Simulation summary

Within r2SCAN meta-GGA, Ba3Ga2Ge2 [#12] is found to have a small-sphere absorption in water over the 400–700 nm range of 14 μm²/μm³ and a small-sphere absorption in water over the 700–1350 nm range of 6.2 μm²/μm³. Within r2SCAN meta-GGA, La2Ni4Al3 [#64] is found to have a small-sphere absorption in water over the 400–700 nm range of 15 μm²/μm³ and a small-sphere absorption in water over the 700–1350 nm range of 5.3 μm²/μm³. HfRh6Ga5 [#65] was studied in r2SCAN meta-GGA, where its small-sphere absorption in water over the 400–700 nm range equals 12 μm²/μm³ and its small-sphere absorption in water over the 700–1350 nm range equals 5.8 μm²/μm³. Zr2CP [#194] was studied in r2SCAN meta-GGA, where its small-sphere absorption in water over the 400–700 nm range equals 12 μm²/μm³ and its small-sphere absorption in water over the 700–1350 nm range equals 7.8 μm²/μm³. TiTaAu [#129] was studied in r2SCAN meta-GGA, where its small-sphere absorption in water over the 400–700 nm range equals 12 μm²/μm³ and its small-sphere absorption in water over the 700–1350 nm range equals 4.8 μm²/μm³. Within r2SCAN meta-GGA, Ba2Ag5Zn5 [#38] is found to have a small-sphere absorption in water over the 400–700 nm range of 23 μm²/μm³ and a small-sphere absorption in water over the 700–1350 nm range of 4.2 μm²/μm³. Sc6Rh2Al [Immm] was studied in r2SCAN meta-GGA, where its small-sphere absorption in water over the 400–700 nm range equals 18 μm²/μm³ and its small-sphere absorption in water over the 700–1350 nm range equals 4.9 μm²/μm³. La5PdIn2 [Pbam] was studied in r2SCAN meta-GGA, where its small-sphere absorption in water over the 400–700 nm range equals 22 μm²/μm³ and its small-sphere absorption in water over the 700–1350 nm range equals 5.5 μm²/μm³. Within r2SCAN meta-GGA, LaAu11Al [#12] is found to have a small-sphere absorption in water over the 400–700 nm range of 23 μm²/μm³ and a small-sphere absorption in water over the 700–1350 nm range of 3.6 μm²/μm³. AgPdSe4 [#10] was studied in r2SCAN meta-GGA, where its small-sphere absorption in water over the 400–700 nm range equals 20 μm²/μm³ and its small-sphere absorption in water over the 700–1350 nm range equals 4.7 μm²/μm³. Within r2SCAN meta-GGA, Ba4RhGa3 [#25] is found to have a small-sphere absorption in water over the 400–700 nm range of 22 μm²/μm³ and a small-sphere absorption in water over the 700–1350 nm range of 7.0 μm²/μm³. Ba2CuZn7 [#115] was studied in r2SCAN meta-GGA, where its small-sphere absorption in water over the 400–700 nm range equals 22 μm²/μm³ and its small-sphere absorption in water over the 700–1350 nm range equals 4.2 μm²/μm³. Within r2SCAN meta-GGA, SrNiSn [#12] is found to have a small-sphere absorption in water over the 400–700 nm range of 24 μm²/μm³ and a small-sphere absorption in water over the 700–1350 nm range of 8.0 μm²/μm³. Within r2SCAN meta-GGA, Y3Mo2N6 [#139] is found to have a small-sphere absorption in water over the 400–700 nm range of 11 μm²/μm³ and a small-sphere absorption in water over the 700–1350 nm range of 17 μm²/μm³. Within r2SCAN meta-GGA, Rh2IrIn4 [#166] is found to have a small-sphere absorption in water over the 400–700 nm range of 22 μm²/μm³ and a small-sphere absorption in water over the 700–1350 nm range of 6.6 μm²/μm³. Within r2SCAN meta-GGA, YTi2 [Cmcm] is found to have a small-sphere absorption in water over the 400–700 nm range of 14 μm²/μm³ and a small-sphere absorption in water over the 700–1350 nm range of 4.4 μm²/μm³.